Formula & Symmetry & Method & Result \\
\hline
AlBN$_2$ & Pca2$_1$ & GLLB-SC & hole mass (harmonic mean over directions) 0.689 m_e \\
Cu$_4$MnS$_7$Si$_2$ & C2 & DFT-PBEsol & hole mass (harmonic mean over directions) 0.510 m_e; largest spin moment on one atom 4.015 μB \\